Crystal & Space group & Case & Theory & Remark & Q (V_Sc mechanism, equilibrium, Sc-rich, from the most stable site) [eV] & Q (V_Sc mechanism, equilibrium, Al-rich, from the most stable site) [eV] \\
\hline
cubic ScAl & Pm-3m & Pd impurity, chemical-potential range limited by precipitation of the pure elements or by vacancies forming spontaneously, without other compounds as competing phases & PBEsol on r²SCAN geometries & the same calculation in r2SCAN missed its lab check; may not be converged with the cell's size; this route is in doubt & 3.84 & 1.88 \\